DFT results

1. α-cristobalite SiO2(101) with a single-silanol surface concentration of 4.9 × 10¹⁴ cm⁻², reaction O-W(NtBu)2(NMe2)* + N2H4 → O-W(NtBu)2(NHNH2)* + HNMe2 (co-reactant's ligand exchange; following O-H* + W(NtBu)2(NMe2)2 → O-W(NtBu)2(NMe2)* + HNMe2; the grafted W is bonded to one O of the surface), 1.63 nm² cell: r2SCAN+rVV10 highest occupied level of the slab (after the step, with any gaseous product gone, relative to vacuum) -5.76 eV, lowest unoccupied level of the slab (after the step, with any gaseous product gone, relative to vacuum) -1.79 eV, change in the cell's outward dipole (after the step, with any gaseous product gone, from the surface before the step) 0.05 e Å